Simulation summary

| Compound | Symmetry | Theory | Remark | Formation energy from the elements [eV per atom] |
|---|---|---|---|---|
| ordered Ge1.5Si1.5N4 | P-6 | DFT-LDA | doubtful: it includes the strain energy of another functional's geometry | -1.01 |
| YFe10Si2 | Immm | DFT (PBE) | - | -0.25 |
| Sn2CGe | P3m1 | PET-OMAD-S (machine-learned potential) | - | 0.63 |
| Sn2PbSi5 | P-42m | DFT (PBEsol) | - | 0.22 |